TaZnAl (P4/nmm) by r²SCAN -> c-axis resistivity–mean free path product 24.25 10⁻¹⁶ Ω m²
TaVWSi6 (Fmm2) by PBEsol -> lowest optical-branch frequency at the BZ center (negative for an imaginary mode) 120.5 1/cm, λ 0.213, electron mean free path λ (300 K) 12.82 nm
ordered GaP0.4As0.6 (C2) by SevenNet-0 (machine-learned potential) -> B_0 67 GPa
Zr6InZn (Pm-3) by HSE06 -> average DOS within approximately ±0.2 eV of the Fermi level 0.405 states/eV per atom
LuAlCl6 (C2) by HSE06+D3 -> lowest optical-branch frequency at the BZ center (negative for an imaginary mode) 56.99 1/cm
ordered Mg0.2Cd0.8Se0.4Te0.6 (R3m) by HISS -> calculated minimum direct energy gap 1.534 eV
Y2ZnPt3 (R-3m), on the lattice of Y2ZnNi3 by HSE06 -> calculated bandgap energy 0.0 eV
GeAs2STe3 (R3m), in the unit cell of GeSb2STe3 by mBEEF -> average DOS within approximately ±0.2 eV of the Fermi level 0.051 states/eV per atom